Calculated properties

Formula, System, Theory, Remark, "Infrared intensity (per cell, field normal to the surface) [km/mol]"
a-SiO2 terminated by OH at an areal density of 4.1 nm⁻², "band of the antisymmetric C-H stretch of CH2 bonded to two C (mixed with the antisymmetric C-H stretch of CH2 bonded to C and Si; one mode per cell) at the reacting site after the step O-H* + Si(nPr)Cl3 → O-Si(nPr)Cl2* + HCl, supercell cross-section 1.5 nm²", DFT (PBEsol), "not checked against measurements; one small patch, and a learned potential made the glass; the product may have lower forms", 0.8